Calculated properties

1. oxygen interstitial close to the amorphous Al2O3/amorphous In3GaZn2O8 interface, depth 7.3 Å in a-In3GaZn2O8 from interface 2, q = +2: 1 In, 1 O and 1 Zn neighbours, q = -2: 2 In and 2 Zn neighbours: DFT (r2SCAN) (remark: one site in one model; the same calculation in HSE06 missed its lab check) effective correlation energy U (charge 0) 0.52 eV, effective correlation energy U (charge -1) -0.14 eV
2. the aqueous cleavage of the Si-N bond of SiF2-NH in the ring SiF2NH(SiH2NH) (a cluster model of silicon nitride) by HF2⁻, 3 further explicit waters, etchant at 1 mol/L, an alternative to the lowest path found, associative path: ωB97M-V/SMD//B3LYP-D4 (remark: this method missed its lab check; ωB97M-V's Si-N barriers are far below those from measured etch rates) Gibbs energy barrier at 25 °C (largest rise from the reactants or any minimum reached first) 26.5 kJ/mol